DFT results

crystal, space group, system, functional, remark, result, observed
orthorhombic NaLi2PO4, Pnma, -, DFT-r2SCAN, -, distance to the convex hull 0.0 meV/atom; cohesive energy of the solid 4.90 eV per atom; D_calc 2.62 g/cm^3, "density 2.58 g/cm³ (nalipoite, single crystal)"
orthorhombic AgCuIn2Sn2S8, Imm2, -, r²SCAN + SOC, "The undoped crystal's own electrons and holes change the coefficient by 10 μV/K or more up to 10¹⁸ per cm³ at 600 K and up to 10¹⁹ at 900 K, and the second set's often at heavier doping and lower temperature too. Those values, of which some even have their sign reversed, hang on the gap, and on giving electrons and holes the same relaxation time. r2SCAN usually makes a gap too narrow. HSE06 gives these bands a gap of 1.38 eV", "Seebeck tensor component Saa at 600 K without doping -402 μV K⁻¹; Seebeck tensor component Saa at 900 K without doping -307 μV K⁻¹; thermopower S (undoped, b direction, 600 K) -474 μV K⁻¹; thermopower S (undoped, b direction, 900 K) -331 μV K⁻¹; Seebeck coefficient Sc of the undoped material at 600 K -476 μV K⁻¹; Seebeck coefficient Sc of the undoped material at 900 K -352 μV K⁻¹", -
monoclinic Bi2Hg3S2Cl8, C2/m, electron transport, r²SCAN + SOC, -, Seebeck coefficient α for a doping density of 1e+18/cm³ at room temperature -635 μV K⁻¹; Seebeck coefficient α for a doping density of 1e+19/cm³ at room temperature -437 μV K⁻¹; Seebeck coefficient α for a doping density of 1e+20/cm³ at room temperature -243 μV K⁻¹; Seebeck coefficient α for a doping density of 1e+21/cm³ at room temperature -65 μV K⁻¹, -
C12H22CaO14, C2, -, r²SCAN+rVV10 and r²SCAN, signs depend on the cell's orientation, piezoelectric coefficient e34 0.07 C/m²; piezoelectric coefficient e36 -0.05 C/m², -
orthorhombic CaF2 (calcium difluoride), Pnma, T/K = 300, DFT-r2SCAN, -, upper cut-off frequency enclosing 50% of the integrated spectral thermal conductivity κ(ω) 92 1/cm; upper cut-off frequency enclosing 90% of the integrated spectral thermal conductivity κ(ω) 294 1/cm, -
monoclinic PbTi(PO4)2, C2/c, hole-type charge carriers, r²SCAN + SOC, -, Seebeck coefficient α for a doping density of 1e+18/cm³ at room temperature 693 μV K⁻¹; Seebeck coefficient α for a doping density of 1e+19/cm³ at room temperature 495 μV K⁻¹; Seebeck coefficient α for a doping density of 1e+20/cm³ at room temperature 301 μV K⁻¹; Seebeck coefficient α for a doping density of 1e+21/cm³ at room temperature 128 μV K⁻¹, -
cubic Ba4O3, P-43m, electron transport, HSE06 + SOC, -, Seebeck coefficient α for a doping density of 1e+18/cm³ at 900 K -77 μV K⁻¹; Seebeck coefficient α for a doping density of 1e+19/cm³ at 900 K -162 μV K⁻¹; Seebeck coefficient α for a doping density of 1e+20/cm³ at 900 K -267 μV K⁻¹; Seebeck coefficient α for a doping density of 1e+21/cm³ at 900 K -100 μV K⁻¹, -
monoclinic NbOBr2 (niobium oxydibromide), C2, T/K = 600, r²SCAN+rVV10, -, grain-interior phonon thermal conductivity parallel to a at 100 nm grain size 0.58 W m⁻¹ K⁻¹; intragranular κ_lat along the b axis (grain size 100 nm) 6.2 W m⁻¹ K⁻¹; lattice thermal conductivity along the c axis within a single 100 nm grain 3.8 W m⁻¹ K⁻¹, -
KBeF3, P212121, -, DFT-r2SCAN, -, mean onsite force constant of the potassium atoms 41 N/m; mean onsite force constant of the beryllium atoms 312 N/m; mean onsite force constant of the fluorine atoms 147 N/m, -
trigonal Ga2Al4O9, P-3c1, T/K = 300, DFT-r2SCAN, -, cubic force at classical thermal amplitudes (% of harmonic) 11; Γ_4ph as a percentage of Γ_total for heat-carrying phonons 3; percentage of κ_lat carried by phonon coherences 5, -
wülfingite (zinc dihydroxide), -, -, DFT-r2SCAN, -, "maximum thickness-shear electromechanical coupling coefficient k² 6.3 %; maximum effective transverse piezoelectric coefficient e31,f 0.32 C/m²; maximum energy harvesting figure of merit 2.2 GPa", -
hcp metallic silver, P63/mmc, -, DFT-r2SCAN, -, mean onsite force constant of the silver atoms 77 N/m, -
GaAlF6, R-3, at 600 K, DFT-r2SCAN, -, "lattice thermal conductivity along the a axis 5.3 W m⁻¹ K⁻¹; κL,b 5.3 W m⁻¹ K⁻¹; phonon thermal conductivity parallel to c 7.2 W m⁻¹ K⁻¹", -
Sr2Ca3Sb4, P21/c, -, HSE06 + SOC, -, undoped Seebeck coefficient at room temperature in the density-of-states scattering model 695 μV K⁻¹; undoped Seebeck coefficient at 600 K in the density-of-states scattering model 226 μV K⁻¹; undoped Seebeck coefficient at 900 K in the density-of-states scattering model 37 μV K⁻¹, -
monoclinic ordered Ba0.5Sr0.5As2, Pm, -, r²SCAN+rVV10, -, "Ba rms displacement from equilibrium along a, ⟨u_a²⟩^(1/2), at 298 K 0.106 Å; rms displacement of Ba along the b axis at 298 K 0.091 Å; root-mean-square displacement of barium along the c axis at 298 K 0.109 Å; Sr rms displacement from equilibrium along a, ⟨u_a²⟩^(1/2), at 298 K 0.104 Å; rms displacement of Sr along the b axis at 298 K 0.094 Å; root-mean-square displacement of strontium along the c axis at 298 K 0.110 Å", -
tetragonal CaMnFeF6, P42nm, -, r²SCAN+U, -, vibrational free energy at 50 K 45 meV/atom; vibrational free energy at 100 K 43 meV/atom; vibrational free energy at 200 K 30 meV/atom; vibrational free energy at 298 K 7 meV/atom; vibrational free energy at 600 K -102 meV/atom; vibrational free energy at 1000 K -306 meV/atom, -
moganite-type aluminium orthophosphate, P2/c, -, DFT-r2SCAN, -, strongest infrared line wavenumber 1109 1/cm; absolute infrared intensity of the most intense band 583 km/mol; ΣI_IR 4416 km/mol; highest polar longitudinal optical phonon frequency 1261 1/cm, -
triclinic ordered Ba2SiTe2.5Se1.5, P1, -, r²SCAN + SOC, -, undoped Seebeck coefficient at 900 K in the density-of-states scattering model 201 μV K⁻¹, -
Y3NiAlS7, P63, -, DFT-r2SCAN, -, minimum aluminum–sulfur bond distance d_min 2.23 Å; minimum nickel–sulfur bond distance d_min 2.42 Å; minimum yttrium–sulfur bond distance d_min 2.75 Å, -
Ba3Fe2PtO9, P63mc, -, r²SCAN+U, -, vibrational free energy at 50 K 53 meV/atom; vibrational free energy at 100 K 51 meV/atom; vibrational free energy at 200 K 39 meV/atom; vibrational free energy at 298 K 19 meV/atom; vibrational free energy at 600 K -82 meV/atom; vibrational free energy at 1000 K -273 meV/atom, -
Y4N2Te2S, C2/m, electrons, HSE06 + SOC, -, Seebeck coefficient α for a doping density of 1e+18/cm³ at 600 K -630 μV K⁻¹; Seebeck coefficient α for a doping density of 1e+19/cm³ at 600 K -432 μV K⁻¹; Seebeck coefficient α for a doping density of 1e+20/cm³ at 600 K -236 μV K⁻¹; Seebeck coefficient α for a doping density of 1e+21/cm³ at 600 K -58 μV K⁻¹, -
α-hafnium oxyphosphate, C2/m, hole-type charge carriers, r²SCAN + SOC, -, Seebeck coefficient α for a doping density of 1e+18/cm³ at 600 K 781 μV K⁻¹; Seebeck coefficient α for a doping density of 1e+19/cm³ at 600 K 582 μV K⁻¹; Seebeck coefficient α for a doping density of 1e+20/cm³ at 600 K 384 μV K⁻¹; Seebeck coefficient α for a doping density of 1e+21/cm³ at 600 K 189 μV K⁻¹, -
orthorhombic Sr3Mo2O7, Immm, -, r²SCAN+U, -, mean atomic volume 13.7 A^3/atom, -
Ni4Ge3Si, P21/m, at 600 K, DFT-r2SCAN, "metallic, and in good metals electrons carry most of the heat; by PBEsol, their part is 69 W/(m K) at 300 K; the lattice part leaves out scattering by electrons, so may be too high", lattice thermal conductivity 3.1 W m⁻¹ K⁻¹; κL (isotopically pure) 3.2 W m⁻¹ K⁻¹; phonon thermal conductivity κph in grains of size 100 nm 2.6 W m⁻¹ K⁻¹; lattice thermal diffusivity αL 1.0 mm²/s; constant-volume heat capacity 3.13 MJ/(m³ K); heat-capacity-weighted anharmonic linewidth-to-frequency ratio in percent 3.0, -
orthorhombic Ba2Gd(CO3)2F3, Pbcn, -, DFT-r2SCAN, without LO-TO splitting, highest phonon wavenumber at q = 0 (without LO–TO splitting) 1584 1/cm, -
cubic ZrAuIn, F-43m, -, DFT-r2SCAN, -, high-frequency dielectric constant ε∞ 20.7; lattice contribution to the permittivity ε_latt 2.93; refractive index (RI) 4.55; optical birefringence 0.000; below-bandgap Fresnel reflectance 0.409; high-frequency polarizability α∞ 14.0 Å³ per formula unit, -
Gd4Ga2O9, P21/c, -, DFT-r2SCAN, without LO-TO splitting, highest phonon wavenumber at q = 0 (without LO–TO splitting) 794 1/cm, -
iron(II) orthosilicate olivine, -, -, r²SCAN+U, -, vibrational free energy at 50 K 76 meV/atom; vibrational free energy at 100 K 75 meV/atom; vibrational free energy at 200 K 67 meV/atom; vibrational free energy at 298 K 52 meV/atom; vibrational free energy at 600 K -28 meV/atom; vibrational free energy at 1000 K -188 meV/atom, -
orthorhombic Ag2MgInF7, Imma, -, DFT-r2SCAN, -, frequency of the most intense Raman mode 534 1/cm; area percentage of the strongest Raman peak 45; absolute Raman scattering efficiency of the strongest line 32 ×10⁻⁹ per cm per sr; Raman efficiency summed over all modes 70 ×10⁻⁹ per cm per sr; Tr(ε∞)/3 2.48, -
tetragonal Hf2Ag, I4/mmm, -, DFT-r2SCAN, -, mean onsite force constant of the hafnium atoms 166 N/m; mean onsite force constant of the silver atoms 59 N/m, -
hexagonal ordered Ga0.5Al0.5Te, P-6m2, T/K = 600, r²SCAN+rVV10, -, frequency at 50% cumulative lattice thermal conductivity for 100 nm grains 56 1/cm; frequency at 90% cumulative lattice thermal conductivity for 100 nm grains 87 1/cm, -
orthorhombic Y2CuInS4, Cmcm, hole-type charge carriers, HSE06 + SOC, -, Seebeck coefficient α for a doping density of 1e+18/cm³ at room temperature 434 μV K⁻¹; Seebeck coefficient α for a doping density of 1e+19/cm³ at room temperature 242 μV K⁻¹; Seebeck coefficient α for a doping density of 1e+20/cm³ at room temperature 86 μV K⁻¹; Seebeck coefficient α for a doping density of 1e+21/cm³ at room temperature 50 μV K⁻¹, -